Simulation summary

r²SCAN gives an O atom (bonded to 2 Ga and 1 Zn; 2.74 Å from the defect) at an O vacancy (charge 0; the missing O was bonded to 1 In, 1 Ga and 1 Zn; nearest metals In at 1.5 Å, Zn at 1.7 Å, Ga at 2.7 Å, Zn at 2.9 Å and Zn at 3.5 Å) in amorphous InGaZnO4 with a low mass density of 4.75 g cm⁻³ (remark: not checked against measurements; a learned potential made the glass; includes a lasting rearrangement of the glass; with the core hole its sign may differ) an initial-state O 1s binding energy relative to the average for oxygen in the defect-free film of 0.40 eV and an O 1s BE shift (initial state only, same atom, defective minus pristine) of 0.10 eV.

ωB97M-V/SMD//B3LYP-D4 gives the first transition state in the aqueous cleavage of the Si-Si bond of Si(BH3⁻)(SiH3)(OH)-SiH3 (a cluster model of silicon with boron) by F⁻ (3 further explicit waters, etchant at 1 mol/L, direct path with no adduct; at this point: Si-F forms and Si-Si breaks) (remark: continuum solvation is poor at so high a charge) a WBI of the Si–Si bond to the leaving group of 0.26, an intrinsic atomic orbital partial charge on the central silicon atom of 1.10 e, an IAO partial charge of the leaving silicon atom of -0.21 e and a Si-F Wiberg bond order (forming bond) of 0.47.

ωB97M(2)//PBE0-D3(BJ) gives the gas-phase reaction Rh(cod)Cp → RhCp + cod (cod: 1,5-cyclooctadiene) (remark: not checked against measurements) a Δ_rH(298 K) of 398.8 kJ mol⁻¹.

HSE06 on r2SCAN geometries gives an In atom (bonded to 6 O; 2.79 Å from the defect) at interstitial H (charge +1; as a hydroxyl; nearest metals Zn at 2.4 Å, In at 2.5 Å, In at 2.8 Å, Ga at 2.9 Å and Zn at 2.9 Å) in amorphous indium gallium zinc oxide with an atomic ratio of In:Ga:Zn = 1:3:2 (remark: such values missed their lab check, which had only other elements; a learned potential made the glass) a ¹¹⁵In NQCC (C_Q) of -93 MHz.

optB88-vdW//r2SCAN+rVV10 predicts that tricarbonyl(trimethylenemethane)ruthenium adsorbed on a full inhibitor layer of bis(dimethylamino)dimethylsilane (bound by SiMe2(NMe2)2 → SiC4H12N* + C2H6N*; 1.1 per nm²), less one molecule per cell, on bare TiN(100) slab (A = 1.78 nm² per cell) (remark: not checked against measurements; its electronic state is in doubt; the adsorbed precursor has a lower state, perhaps behind a barrier) has an adsorption energy for molecular (undissociated) adsorption, negative if favorable of -0.96 eV.

ωB97X-D3(BJ) predicts that gaseous Al(SiHCl2)F2 has a μ_tot of 1.25 D.

HISS predicts that a Si vacancy near the interface of SiO2 on 4H-SiC(11-20) (5.3 Å into the 4H-SiC from interface 2, at a site bonded to 4 C, Fermi level at the VBM of 4H-SiC, against Si) (remark: one site in one model; the defect moves or rebonds away from this site; not checked against measurements) has a defect formation energy in charge state +2 of 4.26 eV, a defect formation energy in charge state +1 of 5.68 eV and a defect formation energy in charge state 0 of 7.97 eV.

r2SCAN+rVV10//rev-vdW-DF2 predicts that the reaction cyclo[CCCH2CH2CHCHCH2CH2]* → cyclo[CCCH2CH2CHCHCH2CH]* + H* on Ru(0001) (remark: not checked against measurements) has a ΔE_rxn (species adsorbed separately) of -0.36 eV.

HSE06+rVV10 on r2SCAN+rVV10 geometries predicts that a single V adatom on freestanding graphene with a six-atom vacancy where one complete ring is removed (remark: the same calculation in r2SCAN+rVV10 missed its lab check) has a −ΔE_ads at the most stable site, relative to the free atom of 7.08 eV and an energy relative to an adatom on the pristine sheet at its deepest site of -6.32 eV.

ωB97M-V//ωB97X-D3(BJ) predicts that the unimolecular decomposition of Ta(CF3)F4(g) to Ta(CF3)F3(g) and F(g) (remark: not checked against measurements) has an energy required to break the bond at T = 0 K of 5.94 eV.

PBEsol on r2SCAN+rVV10 geometries gives tetragonal PbTiO3 with Na replacing Pb at a head-to-tail 90° (101) domain wall (one defect per 89 Å² of domain wall, in charge state -1, at reduced coordinates (0, 0, 0) of the nonpolar parent cell) (remark: not checked against measurements; the periodic cell distorts the wall's potential step; uncorrected for its images' field, which can attract the wall; a lower bound) an overall activation energy for the domain wall to cross the defect, easier direction of 0.108 eV and an overall energy barrier for the domain wall to pass the defect, harder direction of 0.143 eV.

PBEsol + Boltzmann transport with a constant relaxation time predicts that LaAg3Al2 (P6/mmm) (r2SCAN structure) (remark: the same calculation in r2SCAN missed its lab check on Hall coefficients for a constant mean free path) has an ordinary Hall effect (OHE) coefficient in a weak a-axis magnetic field at 295 K (negative for electrons) of -0.310 ×10⁻¹⁰ m³/C, a low-field ordinary Hall coefficient R_H at 295 K for B ∥ c of 5.23 ×10⁻¹⁰ m³/C and a directionally averaged low-field Hall coefficient R_0 at T = 295 K of 1.54 ×10⁻¹⁰ m³/C.

binary-encounter-Bethe (BEB) theory on Hartree-Fock orbitals with an ωB97M-V threshold gives gaseous Ni(CO)3(N2) (name: tricarbonyl(dinitrogen)nickel) (remark: not checked against measurements; its ionization threshold is unsure; Hartree-Fock's electronic state may differ from DFT's) an electron-impact ionisation rate coefficient for Maxwellian electrons at kT = 2 eV of 3e-16 m³/s, an electron-impact ionisation rate coefficient for Maxwellian electrons at kT = 3 eV of 1.8e-15 m³/s, an electron-impact ionisation rate coefficient for Maxwellian electrons at kT = 5 eV of 1.1e-14 m³/s and an electron-impact ionisation rate coefficient for Maxwellian electrons at kT = 10 eV of 6.6e-14 m³/s.

ωB97M-V/SMD//B3LYP-D4 predicts that the aqueous cleavage of the In-N bond of In(OH)F(H2O)-NHIn(OH)2(H2O) (a cluster model of InN) by F⁻ (3 further explicit waters, etchant at 1 mol/L, a path on which the metal first binds the new group) (remark: this method missed its lab check; includes the metal's uptake of water; the metal may hold too few waters; forms with a further bridge, which can be much lower, were left out) has a relative electronic energy of the pre-reactive complex (separated reactants set to zero) of -109.2 kJ mol⁻¹, a TS1 electronic energy relative to the free reactants (In-F bond forms) of -82.6 kJ mol⁻¹, an electronic energy ΔE of the intact-bond intermediate with a new non-aqua ligand on the metal, measured from the isolated reactants of -123.3 kJ mol⁻¹, an E_el(TS2, In–N cleavage) − E_el(separated reactants) of -56.2 kJ mol⁻¹ and an electronic energy ΔE of the product complex referenced to the free reactants of -112.6 kJ mol⁻¹.

transition-state theory with Eckart tunneling on r2SCAN-D4//ωB97X-D3(BJ) predicts that the reaction of GaF3 with HCOOH to form Ga(HCOO)F2 and HF in the gas phase (remark: the same calculation in ωB97M-V missed its lab check on rates; in ωB97M-V at 300 °C it's limited by collisions, so only an upper bound; overstated, as the saddle lies below the reactants) has a log₁₀ of the rate coefficient in cm³ molecule⁻¹ s⁻¹ at 100 °C in the high-pressure limit of -9.4, a log₁₀ of the rate coefficient in cm³ molecule⁻¹ s⁻¹ at 200 °C in the high-pressure limit of -9.4, a log₁₀ of the rate coefficient in cm³ molecule⁻¹ s⁻¹ at 300 °C in the high-pressure limit of -9.3 and a log₁₀ of the rate coefficient in cm³ molecule⁻¹ s⁻¹ at 400 °C in the high-pressure limit of -9.4.

r²SCAN predicts that an O atom (neighbours Zn at 1.92 Å (which has 3 O), Zn at 1.94 Å (4 O), Zn at 2.00 Å (4 O), Zn at 2.15 Å (5 O); 3.61 Å from the defect) at an O vacancy (charge +1; the missing O was bonded to 5 Zn; nearest metals Zn at 2.2 Å, Zn at 2.2 Å, Zn at 2.3 Å, Zn at 2.4 Å and Zn at 2.7 Å) in a-GaZnO (Ga:Zn = 1:5) (remark: a learned potential made the glass; it may ionize in a larger cell; this form is never the stable one in HSE06) has a local s spin magnetization inside the PAW sphere of 0.004 electrons and an atomic p spin population (PAW sphere) of 0.048 electrons.

r2SCAN molecular dynamics gives one impact of a neutral 14 eV Ar atom on graphite(0001) surface (incident angle 45° (0° = normal), undeflected path 1.90 Å from one C and 0.92 Å from a second, both in the top layer, sample at 0 K, depths referenced to the topmost host atom, negative outward) (remark: one trajectory, not a mean) a distance between the projectile and the closest atom at time 1.3 fs of 3.46 angstrom, a distance between the projectile and the closest atom at time 9.2 fs of 2.94 angstrom, a distance between the projectile and the closest atom at time 17.2 fs of 2.50 angstrom, a distance between the projectile and the closest atom at time 25.5 fs of 2.20 angstrom, a distance between the projectile and the closest atom at time 35 fs of 2.01 angstrom and a distance between the projectile and the closest atom at time 46.4 fs of 2.30 angstrom.

r²SCAN predicts that a substitutional Bi impurity at the Si site (Bi_Si) in beta-Si3N4 (total magnetic moment 1 μB for q = 0 and 0 μB for q = -1, metastable configuration at q = -1) (remark: one charge is never the lowest (negative U)) has a mass-weighted structural difference ΔQ = (Σ m_i ΔR_i²)^½ between charge states 0 and -1 of 26.39 amu^½ Å and a maximum ionic displacement between the 0 and -1 charge states of 1.75 angstrom.

LAK on r2SCAN geometries gives an O atom (bonded to 2 In, 1 Ga and 1 Zn; 3.15 Å from the defect) at interstitial H (charge -1; as a hydroxyl; nearest metals In at 2.6 Å, In at 2.7 Å, In at 3.0 Å, Zn at 3.0 Å and In at 3.2 Å) in amorphous indium gallium zinc oxide with an atomic ratio of In:Ga:Zn = 4:2:3 (remark: such values missed their lab check; a learned potential made the glass; metals trap two of the electrons, and in HSE06 such forms are almost never as stable as charge +1) a nuclear quadrupole coupling constant C_Q of ¹⁷O of -2.39 MHz.

harmonic transition-state theory on RPBE//rev-vdW-DF2 predicts that the reaction HCN* → CH* + N* on Cu(111) (remark: the reactant is unbound in this method, so this means little) has a log10 of the forward rate coefficient in s⁻¹ at 200 °C of -16.4, a log10 of the forward rate coefficient in s⁻¹ at 300 °C of -11.7 and a log10 of the forward rate coefficient in s⁻¹ at 400 °C of -8.4.

PBEsol on r2SCAN geometries gives the ISF on (111) in a chemically disordered fcc Cu0.5Au0.5 alloy (solute atoms not allowed to segregate) (remark: the same calculation in r2SCAN missed its lab check) a planar fault energy of 50.9 mJ/m².

PBEsol ΔSCF on r2SCAN+rVV10 geometries gives a C atom (in C2H6N; bonded to 3 H and N; 0.2 Å above the adsorbate-free surface's top heavy atom; one of 2 alike) of reacted Sn(NMe2)4 (split into C7H21N3Sn (with CH3 from the slab, with no bond to the surface) and C2H6N (on Si)) on α-cristobalite SiO2(101) with 4.9 Si-CH3 per nm² (coverage 0.61 per nm²) (remark: its lab check passed, but had no case like this; other products may be lower) a binding energy E_b of the carbon 1s level with respect to the vacuum level of the surface without adsorbates (calibrated to one measured line) of 289.95 eV.

RPBE ΔSCF on r2SCAN+rVV10 geometries gives a surface Mo atom (bonded to 2 O and 10 Mo, and to F of the adsorbate; 1.1 Å below the adsorbate-free surface's top heavy atom) beside the adsorbed product of the step WF6 → WF5* + F* on half-monolayer (2×1) phase of O in triply coordinated sites on Mo(110) (surface coverage 0.89 nm⁻²) (remark: its lab check passed, but had no case like this; the product may have lower forms) a Mo 3d5/2 core-level binding energy (CLBE, Fermi-level reference, aligned to one measured peak) of 228.33 eV and a Mo 3d5/2 chemical shift referenced to the substrate's own Mo 3d5/2 line of 0.43 eV.

ωB97X-D3(BJ) gives the gas-phase ligand exchange WH2Cp2 + AlH3 → WH3Cp + AlH2Cp a transition-state entropy at 298 K and 1 bar (relative to the separated reactants, triplet path, step 1 of 2) of -134.9 J/(mol K) and a zero-point contribution to the transition-state enthalpy (relative to the separated reactants, triplet path, step 1 of 2) of 4.6 kJ/mol.

PBEsol + defect scattering theory predicts that a substitutional W impurity at the Si site (W_Si) in Ni2Si (Pnma, #62) (remark: not checked against measurements) has a direction-averaged residual resistivity per atomic percent in the dilute limit of 37.0 μΩ cm per at.%.

r2SCAN+rVV10 predicts that the band of the wag of AsH2 bonded to Ge (one mode per cell) at the reacting site after the step AsH3(g) → AsH2* + H* (at neighbouring atoms of two dimers in one row (bare Ge and bare Ge)) on pristine Si(001)(2×1) (in-plane cell area of 2.4 nm²) (remark: the product may have lower forms) has a wave number (harmonic) of 586 cm-1 and a harmonic frequency with H replaced by D of 423 cm-1.

r2SCAN+rVV10 predicts that a 5-atom Co cluster on monolayer WS2 (lowest form found, unreacted with the surface) (remark: this method missed its lab check; the reference is hcp Co, though this method puts fcc lower) has an energy per metal atom referenced to the bulk phase of the metal of 2.11 eV.

r2SCAN-D4//ωB97X-D3(BJ) gives the gas-phase dissociation V(iPr)Cl3 → V(iPr)Cl2 + Cl (remark: not checked against measurements) an energy required to break the bond at T = 0 K of 3.74 eV.

RPBE//rev-vdW-DF2 predicts that cleavage of CH2C(C)CH2* into CH2CCH2* and adsorbed carbon on θ-CuAl2(001) terminated by Al (remark: the surface itself rearranges; the saddle has no imaginary mode on a rigid slab; a much lower path may exist) has an activation energy (E_a) relative to the adsorbed reactant state of 1.97 eV.

HISS gives a vacant O site near the interface of the Hf0.5Zr0.5O2/SiO2 stack on the (001) face of Si (within the amorphous SiO2 layer adjoining the upper (001) silicon surface, at a distance of 2.2 Å from interface 1, 2 Si in the site's first shell) (remark: one site in one model; not converged with the cell's size; the same calculation in HSE06 missed its lab check) a U_eff (q = +1) of -0.04 eV.

transition-state theory on rev-vdW-DF2//r2SCAN+rVV10 predicts that the reaction O-H* + SiMe3(NEt2) → O-SiMe3* + HNEt2 (SiMe3(NEt2) = (diethylamino)trimethylsilane) on amorphous HfO2 surface bearing 6.7 OH groups per nm² (1.19 nm² surface unit cell, gas-phase pressure of 10 Pa) (remark: this method missed its lab check on sticking probabilities; one patch of a glass that a learned potential made; the saddle covers only part of the step) has a log10 of the net rate per site in s⁻¹ at 150 °C, ignoring competing reactions of -4.3, a log10 of the net rate per site in s⁻¹ at 250 °C, ignoring competing reactions of -4.3, a log10 of the net rate per site in s⁻¹ at 350 °C, ignoring competing reactions of -4.2 and a log10 of the net rate per site in s⁻¹ at 450 °C, ignoring competing reactions of -4.2.

a collision-limit estimate on ωB97M(2)//PBE0-D3(BJ) predicts that the gas-phase reaction GeMe3(NHMe) → GeMe3 + NHMe (remark: not checked against measurements) has an upper bound on log10(k∞/s⁻¹) at 200 °C of -19.6, an upper bound on log10(k∞/s⁻¹) at 300 °C of -12.9 and an upper bound on log10(k∞/s⁻¹) at 400 °C of -8.2.